Task: estimate the r2SCAN meta-GGA result for YRu2RhC (P4/mmm).
Answer: shear modulus of elasticity 124 GPa, Young's modulus 315 GPa, ν 0.27, density 9.51 g/cc, inverse volume compressibility 226 GPa and universal anisotropy index A^U 0.08